First-principles data

DFT (PBEsol) run on Ti2TaNbC4 (space group R-3m), neutral Ti-on-Ta antisite, 32-atom cell, from the pure elements finished: formation enthalpy = -0.51 eV
HISS run on Na4NpO5 (sodium neptunium oxide) (space group I4/m, No. 87) finished: computed electronic band gap = 5.13 eV
r2SCAN meta-GGA run on Ba2InTe4 (space group P21/m), (100) surface, 7.8 Å film (remark: doubtful) finished: E_vac − EF = 4.59 eV
HSE06 hybrid DFT run on ErFe2B2 (space group I4/mmm) finished: net magnetization = 1.10 Bohr magnetons per atom
HISS run on Ca3TaN3 (calcium tantalum nitride) (space group Cmcm, No. 63), (001) facet, 7.6-Å-thick slab finished: computed electronic band gap = 0.46 eV
vdW-DF3-opt1 run on NaBaTa2O6 (space group Cmmm), neutral O vacancy (site 2 of 2), 30-atom cell finished: near-Fermi-level density of states (DOS, window half-width ≈ 0.4 eV) = 0.232 states/eV per atom
DD-RSH-CAM run on BaNCOI (space group Pnma), P substituting for C, 1 in 8 finished: computed HOMO-LUMO gap = 3.176 eV, net spin magnetization integrated over the cell = 1 Bohr magnetons, largest on-site spin moment = 0.256 Bohr magnetons
DFT (PBEsol) run on half-Heusler NiMgSb, In incorporated on the Mg sublattice, sublattice concentration 1/8 finished: near-Fermi-level density of states (DOS, window half-width ≈ 0.4 eV) = 0.436 states/eV per atom
vdW-DF3-opt2 run on NaHgPbSb (space group F-43m) finished: bulk modulus K = 36 GPa
HSE03 run on La2NiGaSi2 (lanthanum nickel gallium silicide) (space group Imm2, No. 44), (100) facet, 6.2-Å-thick slab (remark: doubtful: it includes the strain energy of another functional's geometry) finished: surface energy σ = 1.39 J/m^2
HSE06 hybrid DFT run on SrGaP (strontium gallium phosphide) (space group Pnma, No. 62), (001) facet, 8.7-Å-thick slab finished: computed electronic band gap = 0.00 eV
DFT (PBEsol) run on HfTaNiSi2 (space group C2/m) finished: volume = 14.5 A^3/atom
DFT (PBEsol) run on Na5HCl4 (space group R-3m, No. 166), (11-20) facet, 7.8-Å-thick slab finished: surface energy σ = 0.33 J/m^2
AM05 run on intermetallic Mg4Sc3Ag (space group P4/mmm, No. 123) finished: near-Fermi-level density of states (DOS, window half-width ≈ 0.4 eV) = 0.871 states/eV per atom
r2SCAN meta-GGA run on ScAu, (110) film, about 14 Å thick, with Ti for the outermost Sc finished: computed electronic band gap = 0.00 eV
PET-OMat-S (machine-learned potential) run on intermetallic MgTiPtPd (space group F-43m, No. 216), neutral vacant Pt site, 32-atom supercell, referenced to the pure elements finished: formation enthalpy = 2.50 eV